* amorphous-phase Ga₂O₃, O atom (bonded to 3 Ga; 2.90 Å from the defect) at interstitial H (charge -1; as H on metal; nearest metals Ga at 1.6 Å, Ga at 1.8 Å, Ga at 2.8 Å, Ga at 2.8 Å and Ga at 3.0 Å): r2SCAN (remark: not checked against measurements; a learned potential made the glass; usually not the lowest form at this charge; includes a lasting rearrangement of the glass; without the cell's charged background, about 0.2 eV higher per unit of positive charge; with the core hole its sign may differ) O 1s XPS binding energy shift (initial-state approximation) referenced to the mean of all O sites in the defect-free film 0.41 eV, initial-state chemical shift of the O 1s XPS binding energy from the same atom's defect-free value 0.04 eV
* amorphous InGaZnO_x (In/Ga/Zn molar ratio 2/1/3), O atom (neighbours Ga at 1.86 Å (which has 4 O), Zn at 1.99 Å (4 O), Zn at 2.09 Å (4 O), In at 2.18 Å (6 O)), quenched sample no. 7, free of defects: r2SCAN (remark: not checked against measurements; a learned potential made the glass) O 1s XPS binding energy shift (initial-state approximation) referenced to the mean of all O sites in the defect-free film 0.78 eV